First-principles data

r²SCAN predicts that Tm9Ca4O8H4F15 in P6_3mc has a theoretical density of 7.10 g/cm^3 and a signed distance to the hull of all other phases (positive above) of 16 meV/atom.
r²SCAN gives cesium metaniobate in P2_1/c a theoretical density of 4.79 g/cm^3, a signed distance to the hull of all other phases (positive above) of -37 meV/atom and an E_coh per atom of 5.86 eV per atom.
PBEsol predicts that Ir6La4O19 in I23 has a theoretical density of 9.17 g/cm^3 and a total density of states (TDOS) at E_F of 0.50 per eV per atom.
r2SCAN+U gives Ti7LaO12 in P1 a theoretical density of 5.02 g/cm^3 and a signed distance to the hull of all other phases (positive above) of 54 meV/atom.
r²SCAN predicts that Al7Ga4NaO16 in P6_3/mmc has a theoretical density of 4.21 g/cm^3 and an E_coh per atom of 5.79 eV per atom.
r²SCAN predicts that In5YO2 in P-3m1 has a theoretical density of 6.39 g/cm^3, an E_coh per atom of 4.05 eV per atom and a total density of states (TDOS) at E_F of 0.37 per eV per atom.
HSE06 predicts that Al6C5 in R-3c has a theoretical density of 2.32 g/cm^3 and a signed distance to the hull of all other phases (positive above) of 636 meV/atom.
r²SCAN predicts that RuReB4 in Pmma has a theoretical density of 10.22 g/cm^3, a signed distance to the hull of all other phases (positive above) of 8 meV/atom, an E_coh per atom of 6.83 eV per atom and a total density of states (TDOS) at E_F of 0.16 per eV per atom.
r²SCAN gives β-potassium silyl in Pnma a theoretical density of 1.47 g/cm^3, a signed distance to the hull of all other phases (positive above) of 40 meV/atom and an E_coh per atom of 2.69 eV per atom.
r2SCAN+D4 gives Bi3Rh in Pnma a theoretical density of 11.17 g/cm^3, a signed distance to the hull of all other phases (positive above) of 49 meV/atom and a total density of states (TDOS) at E_F of 0.53 per eV per atom. In experiments on it, the density is 11.34 g/cm³ (powder, 293 K, annealed at 250 C, immersion in CCl4).
r2SCAN+U predicts that CuNdO3 in Pnma has a theoretical density of 6.92 g/cm^3 and a signed distance to the hull of all other phases (positive above) of 50 meV/atom.
r2SCAN+rVV10 gives α-krypton(II) fluoride a theoretical density of 3.77 g/cm^3, a signed distance to the hull of all other phases (positive above) of -44 meV/atom and an E_coh per atom of 0.71 eV per atom. Experiment gives KrF2 (solid) a density of 3.24 g/cm³ (tetragonal, calculated from lattice constants, X-ray).